{"compound": "(101) surface of α-cristobalite SiO₂ with 4.9 Q³ silanols/nm²", "system": "band of the umbrella of CH3 bonded to N (2 modes per cell) at the reacting site after the step O-HfCl3* + Me2NNH2 → O-HfCl2(NHNMe2)* + HCl (earlier: HfCl4 binds at O-H and loses Cl as HCl), 1.6 nm² cell", "method": "r2SCAN+rVV10", "remark": "not checked against measurements; the product may have lower forms", "infrared intensity (per cell, field normal to the surface) [km/mol]": 2.0}